{"formula": "rock-salt barium sulphide", "sg": "Fm-3m, cubic", "case": "neutral Ba vacancy, supercell of 32 atoms, under barium-rich conditions", "xc": "PBE", "defect formation energy [eV]": 7.02}
{"formula": "baddeleyite-type hafnia(001)", "case": "10.3 Å thick film", "xc": "PBE", "ionization potential [eV]": 7.10}
{"formula": "zirconium titanium nitride (Zr2TiN3)", "sg": "P-3m1, trigonal", "case": "neutral Zr vacancy, 24-atom cell, chemical potentials of the pure elements", "xc": "MACE-MPA-0 (machine-learned potential)", "defect formation energy [eV]": 3.07}
{"formula": "AlGa2As3", "sg": "Imm2", "case": "Fe substituting for Ga, 1 in 10", "xc": "r2SCAN", "remark": "doubtful: it includes the strain energy of another functional's geometry", "substitution energy [eV]": 1.64}
{"formula": "rhombohedral nickel carbide(10-10)", "case": "6.5 Å thick film", "xc": "LDA", "work function [eV]": 4.71}
{"formula": "wurtzite indium(III) nitride(10-10)", "case": "12.3 Å thick film", "xc": "r2SCAN+D3(BJ)-ATM", "surface energy [J/m²]": 1.59}
{"formula": "sodium hexafluorophosphate(001)", "sg": "Fm-3m, cubic", "case": "11.7 Å thick film", "xc": "PBE0@PBE", "electron affinity [eV]": 1.37}
{"formula": "GaAlO3", "sg": "R-3", "case": "N substituting for O, 8.33% N", "xc": "PBE0@PBE", "computed gap between filled and empty levels [eV]": 2.940, "net spin moment of the cell [μB]": 1, "largest spin moment on one atom [μB]": 0.269}
{"formula": "MnB", "case": "(001) film, about 8 Å thick, with Fe for the outermost Mn", "xc": "PBE", "mean distance to the nearest neighbour [Å]": 1.932, "height between the outermost atoms [Å]": 6.941, "distance from a replaced site to the nearest atom of the rest of the film [Å]": 2.082}
{"formula": "zirconium tin sulfide (ZrSnS4)", "sg": "Imma, orthorhombic", "case": "(110) face, 5.1 Å thick film", "xc": "PBE", "computed band gap [eV]": 0.99}
{"formula": "ordered W0.5Mo0.5Si2", "case": "film with its surfaces parallel to the (100) planes, ~8 Å thick ({001} of the parent tetragonal lattice), outermost Si replaced by Ge", "xc": "PBE", "mean distance to the nearest neighbour [Å]": 2.623, "height between the outermost atoms [Å]": 6.789, "distance from a replaced site to the nearest atom of the rest of the film [Å]": 2.706}
{"formula": "ordered Sn0.1875Si0.125Ge0.6875", "sg": "Pm, monoclinic", "xc": "PBEsol", "energy of formation [eV per atom]": 0.06}
{"formula": "GeNiPtSi(100)", "sg": "Pmn21, orthorhombic", "case": "3.5 Å thick film", "xc": "PBEsol", "density of states within about 0.2 eV of the Fermi level [states/eV per atom]": 0.641}
{"formula": "In4TeSeS2", "sg": "Cm", "case": "sheet, 2 layers", "xc": "LDA", "remark": "doubtful", "ionization potential [eV]": 5.64}
{"formula": "niobium(V) oxide(010)", "sg": "Pmmn, orthorhombic", "case": "19.5 Å thick film", "xc": "HSE06@PBE", "electron affinity [eV]": 3.83, "expt.": "Nb2O5 (phase not stated): electron affinity = 4.25 eV"}
{"formula": "GeNa2S4Sr", "sg": "I-42m, tetragonal", "xc": "LDA", "hole mass (harmonic mean over directions) [m_e]": 1.172}
{"formula": "monoclinic copper germanium sulfide(010)", "case": "5.6 Å thick film", "xc": "PET-OMAD-S (machine-learned potential)", "surface energy [J/m²]": 0.43}
{"formula": "Al5As3GaP3", "sg": "Pmm2, orthorhombic", "xc": "LDA", "mean electron mass [electron masses]": 0.33}
{"formula": "ordered In0.5Ga0.5As0.25Sb0.75", "sg": "P1, triclinic", "case": "neutral In-on-Ga antisite (next to 1 As and 3 Sb), cell size N_atoms = 32", "xc": "r2SCAN", "mean outward shift of the defect site's first shell of neighbours [Å]": 0.137, "largest shift of a host atom [Å]": 0.141}
{"formula": "AlIn2P2Sb(010)", "sg": "Imm2, orthorhombic", "case": "10.7 Å thick film", "xc": "HSE06", "electron affinity [eV]": 3.95}
{"formula": "ordered PbS0.5Se0.25Te0.25", "sg": "P2/m, monoclinic", "case": "neutral Pb-on-S antisite (site 1 of 2), cell size N_atoms = 32", "xc": "PBE", "mean outward shift of the defect site's first shell of neighbours [Å]": 0.144, "largest shift of a host atom [Å]": 0.167}
{"formula": "ordered GaTe0.5Se0.5", "sg": "P-3m1, trigonal", "case": "2D sheet, 1 ML", "xc": "vdW-DF-cx", "remark": "doubtful", "electron affinity [eV]": 4.14}
{"formula": "YB2C2", "sg": "P4/mbm", "case": "(101) surface, 7.3 Å film", "xc": "PET-OMat-S (machine-learned potential)", "surface energy [J/m²]": 1.83}
{"formula": "magnesium zinc oxide (MgZn2O3)", "sg": "P21, monoclinic", "xc": "PBEsol", "lattice constant a [Å]": 3.261, "lattice constant b [Å]": 5.186, "lattice constant c [Å]": 8.571}
{"formula": "WMoTeSe3", "case": "sheet", "xc": "LAK", "remark": "doubtful: it includes the strain energy of another functional's geometry", "energy of mixing from WMoSe4 and WMoTe4 as such sheets [meV/atom]": 10.59}
{"formula": "CsH4LiO5S", "sg": "Cm, monoclinic", "case": "neutral H vacancy (site 2 of 3), cell size N_atoms = 24", "xc": "PBE+D3(BJ)", "net spin moment of the cell [μB]": 1, "largest spin moment on one atom [μB]": 0.161}
{"formula": "ordered In0.25Ga0.25Al0.5P(11-20)", "sg": "R3m, rhombohedral", "case": "3.9 Å thick film", "xc": "PBEsol", "electron affinity [eV]": 3.82}
{"formula": "Gd2O2Se", "sg": "I4/mmm", "xc": "PBEsol", "energy of formation [eV per atom]": -3.13}
{"formula": "Ru3Rh intermetallic", "sg": "P-6m2, hexagonal", "case": "neutral Ru-on-Rh antisite, supercell of 36 atoms, under ruthenium-rich conditions", "xc": "r2SCAN", "defect formation energy [eV]": -0.06}
{"formula": "Be2S4SeZn3", "sg": "R3m, rhombohedral", "xc": "PBEsol", "computed widest gap near the Fermi level [eV]": 2.056, "computed gap between filled and empty levels [eV]": 2.056}
{"formula": "Nb2CN", "sg": "P-3m1", "case": "(10-10) surface, 10.4 Å film", "xc": "PBE", "density of states within about 0.2 eV of the Fermi level [states/eV per atom]": 0.385}
{"formula": "ordered Li4Si0.5Ge0.5O4", "sg": "Amm2, orthorhombic", "xc": "PBE", "mean electron mass [electron masses]": 0.65}